First-principles data

methylated amorphous SiO2 (a model of SiOCH), with 2.8 Si-CH3 and 1.4 OH per nm², reaction Mo(PhEt)2 → Mo(PhEt)* + PhEt (Mo(PhEt)2 = bis(ethylbenzene)molybdenum), 1.45 nm² cell, gas at 10 Pa; transition-state theory on r2SCAN+rVV10 (remark: this method missed its lab check on sticking probabilities; a higher saddle may lie on the way; a lower path may exist; an approximate top, which may be no true saddle; one patch of a glass that a learned potential made; the saddle covers only part of the step; the saddle may be that of another motion; the slab may have a lower form); log10 of the net rate per site in s⁻¹ at 150 °C, for this reaction in the absence of competing ones -21.6; log10 of the net rate per site in s⁻¹ at 250 °C, for this reaction in the absence of competing ones -16.8; log10 of the net rate per site in s⁻¹ at 350 °C, for this reaction in the absence of competing ones -13.9; log10 of the net rate per site in s⁻¹ at 450 °C, for this reaction in the absence of competing ones -12.0
a-HfO2 slab with 6.7 surface OH per nm², reaction O-H* + ZrCp(NMe2)3 → O-Zr(C5H5)(NMe2)2* + HNMe2 (ZrCp(NMe2)3 = (cyclopentadienyl)tris(dimethylamido)zirconium) at a full inhibitor layer of butanethiol (bound by BuSH + OH* → C4H9S* + H2O; 3.3 per nm²), lateral cell area 1.19 nm², under 10 Pa of gas; transition-state theory on rev-vdW-DF2//r2SCAN+rVV10 (remark: not checked against measurements; a surface atom is drawn up, over an unknown barrier; from a constrained structure, not a true saddle; one patch of a glass that a learned potential made; with estimated vibrations); log10 of the net rate per site in s⁻¹ at 150 °C, for this reaction in the absence of competing ones -17.8; log10 of the net rate per site in s⁻¹ at 250 °C, for this reaction in the absence of competing ones -15.4; log10 of the net rate per site in s⁻¹ at 350 °C, for this reaction in the absence of competing ones -13.8
TiN(100) (clean surface), reaction Rh(acac)3 → Rh(acac)2* + acac* (Rh(acac)3 = tris(acetylacetonato)rhodium), lateral cell area 1.78 nm², under 10 Pa of gas; transition-state theory on optB88-vdW//r2SCAN+rVV10 (remark: r2SCAN+rVV10 missed its lab check on sticking probabilities; a higher saddle may lie on the way; crowded by its periodic images; the adsorbed molecule has a nearly broken bond; the product can fall back, so it assumes a further step that takes 1 s); log10 of the net rate per site in s⁻¹ at 150 °C, for this reaction in the absence of competing ones -7.0; log10 of the net rate per site in s⁻¹ at 250 °C, for this reaction in the absence of competing ones -5.6; log10 of the net rate per site in s⁻¹ at 350 °C, for this reaction in the absence of competing ones -4.6; log10 of the net rate per site in s⁻¹ at 450 °C, for this reaction in the absence of competing ones -3.9
bare W(110) surface, reaction [C4H9S]* + HfCp(OMe)3 → OMe* + [C4H9S]Hf(C5H5)(OMe)2 (HfCp(OMe)3 = (cyclopentadienyl)trimethoxohafnium) at a full inhibitor layer of butanethiol (bound by BuSH → C4H9S* + ½ H2; 6.1 per nm²), lateral cell area 1.48 nm², under 10 Pa of gas; transition-state theory on rev-vdW-DF2//r2SCAN+rVV10 (remark: not checked against measurements; an inhibitor lifts off the surface, over an unknown barrier; from a constrained structure, not a true saddle; the final products' energy is unknown; with estimated vibrations); log10 of the net rate per site in s⁻¹ at 150 °C, for this reaction in the absence of competing ones -86.5; log10 of the net rate per site in s⁻¹ at 250 °C, for this reaction in the absence of competing ones -71.4; log10 of the net rate per site in s⁻¹ at 350 °C, for this reaction in the absence of competing ones -61.1
Si(100)-(2×1):OH,H (one pair per dimer, OH confined to one side of the dimer row), reaction Si-H* + MoCl5 → Si-Cl* + MoHCl4, lateral cell area 1.18 nm², under 10 Pa of gas; transition-state theory on rev-vdW-DF2//r2SCAN+rVV10 (remark: this method missed its lab check on sticking probabilities; a lower path may exist; a lower, reacted state exists; includes a surface proton's move; with estimated vibrations); log10 of the net rate per site in s⁻¹ at 150 °C, for this reaction in the absence of competing ones -0.6; log10 of the net rate per site in s⁻¹ at 250 °C, for this reaction in the absence of competing ones 1.8; log10 of the net rate per site in s⁻¹ at 350 °C, for this reaction in the absence of competing ones 1.6; log10 of the net rate per site in s⁻¹ at 450 °C, for this reaction in the absence of competing ones 1.3
bare Mo(110) surface, reaction Mo(CO)6 → Mo(CO)5* + CO* at a full inhibitor layer of 2,2,6,6-tetramethyl-3,5-heptanedione (enol) (bound by Hthd → C11H19O2* + ½ H2; 1.3 per nm²), lateral cell area 1.54 nm², under 10 Pa of gas; transition-state theory on optB88-vdW//r2SCAN+rVV10 (remark: not checked against measurements; from a constrained structure, not a true saddle; the rate leaves out the wait in a deeper state, so may be far too fast; the top may be a constrained point on the way into the layer; with estimated vibrations); log10 of the net rate per site in s⁻¹ at 150 °C, for this reaction in the absence of competing ones 3.0; log10 of the net rate per site in s⁻¹ at 250 °C, for this reaction in the absence of competing ones 1.8; log10 of the net rate per site in s⁻¹ at 350 °C, for this reaction in the absence of competing ones 1.0
bare Ru(0001) surface, reaction Ni(dmap)2 → C10H23N2NiO2* + H* (by C-H scission; Ni(dmap)2 = bis(1-dimethylamino-2-propoxo)nickel), lateral cell area 1.57 nm², under 10 Pa of gas; transition-state theory on rev-vdW-DF2//r2SCAN+rVV10 (remark: this method missed its lab check on sticking probabilities; its electronic state is in doubt; the adsorbed molecule has a nearly broken bond; with estimated vibrations); log10 of the net rate per site in s⁻¹ at 150 °C, for this reaction in the absence of competing ones 4.2; log10 of the net rate per site in s⁻¹ at 250 °C, for this reaction in the absence of competing ones 4.2; log10 of the net rate per site in s⁻¹ at 350 °C, for this reaction in the absence of competing ones 4.1; log10 of the net rate per site in s⁻¹ at 450 °C, for this reaction in the absence of competing ones 4.1
bare Ir(111) surface, reaction Ru(EtCp)2 → C14H17Ru* + H* (by C-H scission; Ru(EtCp)2 = bis(ethylcyclopentadienyl)ruthenium), lateral cell area 1.02 nm², under 10 Pa of gas; transition-state theory on r2SCAN+rVV10 (remark: this method missed its lab check on sticking probabilities; a higher saddle may lie on the way; assumes that the H is carried off; crowded by its periodic images; the adsorbed molecule has a nearly broken bond; with estimated vibrations); log10 of the net rate per site in s⁻¹ at 150 °C, for this reaction in the absence of competing ones 4.1; log10 of the net rate per site in s⁻¹ at 250 °C, for this reaction in the absence of competing ones 4.1; log10 of the net rate per site in s⁻¹ at 350 °C, for this reaction in the absence of competing ones 4.1; log10 of the net rate per site in s⁻¹ at 450 °C, for this reaction in the absence of competing ones 4.1
OH-terminated disordered RuO2 layer on Ru(0001) at 3.8 OH/nm², modelling native ruthenium oxide, reaction AlMe3 → AlMe2* + Me* (AlMe3 = trimethylaluminium), lateral cell area 1.57 nm², under 10 Pa of gas; transition-state theory on r2SCAN+rVV10 (remark: this method missed its lab check on sticking probabilities; a lower, reacted state exists; includes a change of the surface's moments; includes a rearrangement of the surface; no saddle was found; one patch of a glass that a learned potential made; the product can fall back, so it assumes a further step that takes 1 s); log10 of the net rate per site in s⁻¹ at 150 °C, for this reaction in the absence of competing ones 4.5; log10 of the net rate per site in s⁻¹ at 250 °C, for this reaction in the absence of competing ones 4.4; log10 of the net rate per site in s⁻¹ at 350 °C, for this reaction in the absence of competing ones 4.0; log10 of the net rate per site in s⁻¹ at 450 °C, for this reaction in the absence of competing ones 1.6
bare Cu(111) surface, reaction RuO4 → RuO4* (between the inhibitors) at a full inhibitor layer of thiophene (bound by thiophene → C4H3S* + ½ H2; 4.7 per nm²), lateral cell area 1.48 nm², under 10 Pa of gas; transition-state theory on rev-vdW-DF2//r2SCAN+rVV10 (remark: not checked against measurements; from a constrained structure, not a true saddle; the adsorbed precursor is ionized, so this holds only at about one per cell; the inhibitors move aside, over an unknown barrier; the top may be a constrained point on the way into the layer; with estimated vibrations); log10 of the net rate per site in s⁻¹ at 150 °C, for this reaction in the absence of competing ones 2.8; log10 of the net rate per site in s⁻¹ at 250 °C, for this reaction in the absence of competing ones 0.6; log10 of the net rate per site in s⁻¹ at 350 °C, for this reaction in the absence of competing ones -1.6
amorphous Si3N4 with 4.3 NH2 and 4.3 NH per nm², reaction N-H* + Ru(EtCp)2 → N-Ru(EtCp)* + EtCpH (Ru(EtCp)2 = bis(ethylcyclopentadienyl)ruthenium) at a full inhibitor layer of pinacolborane (bound by HBpin + H* → BC6H12O2* + H2; 1.7 per nm²), less one molecule per cell,, 1.16 nm² cell, gas at 10 Pa; transition-state theory on HSE06-D3(BJ)//r2SCAN+rVV10 (remark: not checked against measurements; its edge-sharing tetrahedra may be unusually reactive; one patch of a glass that a learned potential made; the slab has a lower form; with estimated vibrations); log10 of the net rate per site in s⁻¹ at 150 °C, for this reaction in the absence of competing ones -19.2; log10 of the net rate per site in s⁻¹ at 250 °C, for this reaction in the absence of competing ones -14.8; log10 of the net rate per site in s⁻¹ at 350 °C, for this reaction in the absence of competing ones -12.3
clean (001) surface of C54-TiSi2, reaction C6H6N* + H2 → aniline + H* at a full inhibitor layer of aniline (bound by aniline → C6H6N* + H*; 4.5 per nm²), lateral cell area 1.57 nm², under 10 Pa of gas; transition-state theory on r2SCAN+rVV10 (remark: this method missed its lab check on layers' densities and losses; other bonds change too; the loss may only thin the layer; the slab has a lower form); log10 of the net rate per site in s⁻¹ at 150 °C, for this reaction in the absence of competing ones -10.1; log10 of the net rate per site in s⁻¹ at 250 °C, for this reaction in the absence of competing ones -6.8; log10 of the net rate per site in s⁻¹ at 350 °C, for this reaction in the absence of competing ones -5.0; log10 of the net rate per site in s⁻¹ at 450 °C, for this reaction in the absence of competing ones -3.9
bare Pt(111) surface, reaction MoO2(acac)2 → C10H13MoO6* + H* (by C-H scission; MoO2(acac)2 = bis(acetylacetonato)dioxomolybdenum), lateral cell area 1.67 nm², under 10 Pa of gas; transition-state theory on optB88-vdW//r2SCAN+rVV10 (remark: r2SCAN+rVV10 missed its lab check on sticking probabilities; assumes that the H is carried off; its electronic state is in doubt); log10 of the net rate per site in s⁻¹ at 150 °C, for this reaction in the absence of competing ones 4.2; log10 of the net rate per site in s⁻¹ at 250 °C, for this reaction in the absence of competing ones 4.1; log10 of the net rate per site in s⁻¹ at 350 °C, for this reaction in the absence of competing ones 4.0; log10 of the net rate per site in s⁻¹ at 450 °C, for this reaction in the absence of competing ones 3.4
amorphous MoO3 with 4.1 OH per nm² (a model of molybdenum's native oxide), reaction O-H* + HfCl4 → O-HfCl3* + HCl at a full inhibitor layer of ethanol (bound by EtOH + OH* → C2H5O* + H2O; 3.4 per nm²), less one molecule per cell,, 1.46 nm² cell, gas at 10 Pa; transition-state theory on ωB97M-V//r2SCAN+rVV10 (remark: not checked against measurements; from a constrained structure, not a true saddle; one patch of a glass that a learned potential made; the products lie above the transition state; with estimated vibrations); log10 of the net rate per site in s⁻¹ at 150 °C, for this reaction in the absence of competing ones -0.3; log10 of the net rate per site in s⁻¹ at 250 °C, for this reaction in the absence of competing ones 2.3; log10 of the net rate per site in s⁻¹ at 350 °C, for this reaction in the absence of competing ones 2.4
wurtzite CoO(0001) with 5.7 bridging OH per nm² (a model of native cobalt oxide), reaction O-H* + Ru(EtCp)2 → O-Ru(EtCp)* + EtCpH (Ru(EtCp)2 = bis(ethylcyclopentadienyl)ruthenium) at a full inhibitor layer of 3-hexyne (bound by hexyne + H* → C6H11*; 2.8 per nm²), less one molecule per cell,, lateral cell area 1.40 nm², under 10 Pa of gas; transition-state theory on optB88-vdW//r2SCAN+rVV10 (remark: not checked against measurements; this method nearly closes the oxide's gap; with estimated vibrations); log10 of the net rate per site in s⁻¹ at 150 °C, for this reaction in the absence of competing ones -17.9; log10 of the net rate per site in s⁻¹ at 250 °C, for this reaction in the absence of competing ones -14.7; log10 of the net rate per site in s⁻¹ at 350 °C, for this reaction in the absence of competing ones -12.5
bare Rh(111), reaction Ru(EtCp)2 → C14H17Ru* + H* (by C-H scission; Ru(EtCp)2 = bis(ethylcyclopentadienyl)ruthenium) at a full inhibitor layer of aniline (bound by aniline → C6H6N* + ½ H2; 3.0 per nm²), less one molecule per cell,, 0.99 nm² cell, gas at 10 Pa; transition-state theory on r2SCAN+rVV10 (remark: not checked against measurements; assumes that the H is carried off; r2SCAN+rVV10's magnetism here may be an artefact; with estimated vibrations); log10 of the net rate per site in s⁻¹ at 150 °C, for this reaction in the absence of competing ones 4.2; log10 of the net rate per site in s⁻¹ at 250 °C, for this reaction in the absence of competing ones 4.1; log10 of the net rate per site in s⁻¹ at 350 °C, for this reaction in the absence of competing ones 4.1